Simulation summary

Within LDA, aluminum-site lead in Ta₆AlGe (space group Pm-3) (1 in 4) is found to have a near-Fermi-level density of states (DOS, window half-width ≈ 0.4 eV) of 1.028 states/eV per atom.
Within HISS, the (010) YSbS₃ surface (space group P2₁/m) (8.1 Å film) is found to have a calculated energy gap of 2.60 eV.
The (001) surface of Au5Ag6Sn (space group Immm) (18.4 Å film) was studied in PBEsol, where its calculated energy gap equals 0.00 eV.
Platinum-site iridium (site 1 of 3) in Fe₂Co₃Pt₅ (space group P4/mmm) (10% Ir) was studied in PBEsol, where its lattice parameter along the a axis equals 2.670 Å, its c equals 18.39 Å, its mean distance between the dopant and its 12 nearest neighbours equals 2.622 Å and its relative variation of the volume per atom equals -0.336 %.
Bromine-site selenium in TaCl₃Br (space group Immm) (1 in 8) was studied in rVV10, where its total spin moment per cell equals 1 μB and its largest local magnetic moment (spin contribution) equals 0.272 μB.
the (110) Sc₄TiO₄Se₄ surface (space group C2/m) (10.1 Å film) was studied in HSE06, where its conduction band minimum below the vacuum level equals 4.71 eV.
Within HSE12s, Br substituting for Te (site 1 of 4) in Sn5Te7 (space group P-3m1) (1 in 21) is found to have a near-Fermi-level density of states (DOS, window half-width ≈ 0.4 eV) of 0.453 states/eV per atom.
Within r2SCAN+D3(BJ)-ATM, fluorine-site selenium in SrCuSF (space group P4/nmm) (1 in 8) (remark: doubtful) is found to have a total spin moment per cell of 0.926 μB and a largest local magnetic moment (spin contribution) of 0.109 μB.
the (010) Y₂Ni₂Sn surface (space group Immm) (5.6 Å film) was studied in r²SCAN, where its work function equals 3.71 eV.
ReWCr₁₀ (space group P-1) was studied in rev-vdW-DF2 (remark: doubtful: it includes the strain energy of another functional's geometry), where its enthalpy of formation equals 0.04 eV atom⁻¹.
Hafnium-site scandium in Hf₂Si (space group I4/mcm) (1 in 16) was studied in r²SCAN, where its energy of substitution equals 0.41 eV.
Within r²SCAN, a neutral tin-site vacancy (site 3 of 3) in InAuNiSn (space group P3m1) (36-atom cell) is found to have an average displacement of first-nearest-neighbor atoms away from the defect site of 0.029 Å and a maximum atomic displacement in the host lattice of 0.118 Å.